Simulation summary

1. hexagonal CaLaZn10 in P6/mmm: r²SCAN formation energy from the elements -0.3 eV/atom